DFT results

When Cp(ads) + O(ads) → cyclo[CCHCHCHCH](ads) + OH(ads) on the Rh(111) surface is calculated with rev-vdW-DF2 (remark: this method missed its lab check), the activation barrier with respect to the separately adsorbed reactants is 1.73 eV.
When the reaction Ru(Me-amd)* + H* → Ru* + HMe-amd* on Ru(10-15) (HMe-amd: N,N'-dimethylacetamidine, Me-amd: N,N'-dimethylacetamidinate) is calculated with optB88-vdW//rev-vdW-DF2 (remark: the same calculation in rev-vdW-DF2 missed its lab check; the saddle is only one stage's, and another may be higher; DFT didn't follow the whole path), the activation barrier with respect to the separately adsorbed reactants is 1.70 eV.
When the step H$_{2}$* + F* → HF* + H* on the (111) facet of Mo is calculated with rev-vdW-DF2 (remark: this method missed its lab check; only an estimate, as no saddle converged), the activation barrier with respect to the separately adsorbed reactants is 0.64 eV.
We ran rev-vdW-DF2 on the reaction Ir(acac)3* + O* → Ir(acac)2* + CH3C(O)2CHC(CH3)O* on Ir(111) precovered with 5.0 O per nm² (1.61 nm² cell, acac: acetylacetonate) (remark: this method missed its lab check on clean surfaces' barriers; the barrier may be too low, as DFT didn't follow the whole path; the path may rise further; only an estimate, as no saddle converged) and found that its activation barrier with respect to the separately adsorbed reactants is 2.66 eV.
We ran optB88-vdW//rev-vdW-DF2 on the surface step AlH(CH$_{3}$)$_{2}$* + IrF$_{6}$* → AlH(CH$_{3}$)$_{2}$F* + IrF$_{5}$* on the Al/Ir-terminated (110) face of IrAl (remark: the same calculation in rev-vdW-DF2 missed its lab check; a bond is so stretched that an adsorbate may be little more than its pieces; the surface itself rearranges; the barrier may be far too high, as the path may not begin at the reactant's lowest pose; the saddle is mainly another motion than the bond's breaking; further bonds break past the saddle) and found that its activation barrier with respect to the separately adsorbed reactants is 0.84 eV.
We ran r²SCAN+rVV10//rev-vdW-DF2 on MoI* + H* → Mo* + HI* on tetragonal MoSi$_{2}$ (112), Si-terminated surface (remark: the same calculation in rev-vdW-DF2 missed its lab check; the top lies below the separated reactants or products) and found that its activation barrier with respect to the separately adsorbed reactants is 2.73 eV.
We ran rev-vdW-DF2 on the reaction Ti(CH3)Cl3* + H* → TiCl3* + CH4* on Si-terminated C49-TiSi2(021) (axes a < c < b) (remark: this method missed its lab check; a lower minimum lies just before the saddle; DFT didn't follow the whole path) and found that its activation barrier with respect to the separately adsorbed reactants is 0.21 eV.
We ran RPBE//rev-vdW-DF2 on the reaction W(Cp)* + H* → W* + CpH* on W(110) (remark: the saddle is only one stage's, and another may be higher; DFT didn't follow the whole path) and found that its activation barrier with respect to the separately adsorbed reactants is 2.24 eV.